Simulation summary

Formula, Case, Theory, Remark, Result
interface between YAu and c-BN(001), -, r²SCAN with HSE06 band edges, this method failed its lab check, electron Schottky barrier 3.20 eV; hole Schottky barrier 2.58 eV
ZrN(100) contact on Mg₂NF(001), -, r²SCAN+rVV10 with HSE06 band edges, this method failed a lab check: a barrier's change between two metals on one substrate, electron Schottky barrier 0.58 eV; hole Schottky barrier 3.10 eV
monolayer ZrSe2 on Pd(111), -, r²SCAN+rVV10 with HSE06 band edges, "this method failed a lab check: a barrier's change between two contacts, against spectra", electron Schottky barrier 0.436 eV; hole Schottky barrier 0.606 eV
P6/mmm YSi2(11-20) on F-43m AlAs(110), -, r²SCAN+rVV10 with HSE06 band edges, this method failed a lab check: a barrier's change between two metals on one substrate, electron Schottky barrier 0.72 eV; hole Schottky barrier 1.26 eV
interface between RhSi and ZnSe(110), -, r²SCAN with HSE06 band edges, this method failed a lab check: a barrier's change between two contacts on one III–V crystal; this method failed a lab check: a barrier's change between two nitrides or other such compounds on Si or Ge, electron Schottky barrier 1.03 eV; hole Schottky barrier 1.26 eV
interface between ScPt₃ and Ga₂AsP(001), -, r²SCAN with HSE06 band edges, this method failed its lab check, electron Schottky barrier 0.64 eV; hole Schottky barrier 1.17 eV
"TiSi(111) film on Si(001) substrate, Pt on the Ti site at the interface", 1.12×10¹⁴ per cm², HSE06, another sort of site lies lower; a nearly equal site gives another shift; an idealized interface; the same calculation in r2SCAN failed its lab check, electron Schottky barrier height 0.47 eV; Schottky barrier height for holes 0.68 eV
Ir(111) on top of SnO₂(101), -, r²SCAN+rVV10 with HSE06 band edges, -, electron Schottky barrier 0.38 eV
CoSi₂(110) contact on AlP(110), -, r²SCAN+rVV10 with HSE06 band edges, this method failed a lab check: a barrier's change between two metals on one substrate, electron Schottky barrier 0.60 eV; hole Schottky barrier 1.67 eV
interface between MoP and diamond(110), -, r²SCAN with HSE06 band edges, this method failed its lab check, electron Schottky barrier 4.27 eV; hole Schottky barrier 1.02 eV
interface between Ru and BeTe(001), -, r²SCAN with HSE06 band edges, this method failed a lab check: a barrier's change between two contacts on one III–V crystal; this method failed a lab check: a barrier's change between two nitrides or other such compounds on Si or Ge, electron Schottky barrier 2.04 eV; hole Schottky barrier 0.37 eV
amorphous Ti0.8Ca0.2O1.8 on Si, -, r²SCAN with hybrid band edges, a learned potential made the glass; this method failed its lab check, conduction band offset (insulator relative to the semiconductor) 0.418 eV; valence band offset (barrier for holes) 3.389 eV
TaAs₂(101̄) contact on SrSe(100), -, r²SCAN+rVV10 with HSE06 band edges, this method failed a lab check: a barrier's change between two metals on one substrate, electron Schottky barrier 2.23 eV; hole Schottky barrier 0.71 eV
1L Sb₂Te₃/NbC(100), -, r²SCAN+rVV10 with HSE06 band edges, "the sheet didn't stay whole; this method failed a lab check: a barrier's change between two contacts, against spectra", electron Schottky barrier -0.356 eV; hole Schottky barrier 1.09 eV
Ru(0001) on top of LaGaO₃(120), -, r²SCAN+rVV10 with HSE06 band edges, the interface didn't stay intact, electron Schottky barrier 2.42 eV
a-Si₀.₈Zr₀.₂O₂/Ga₂AsSb interface, -, r²SCAN with hybrid band edges, a learned potential made the glass; this method failed its lab check, conduction band offset (insulator relative to the semiconductor) 3.943 eV; valence band offset (barrier for holes) 4.633 eV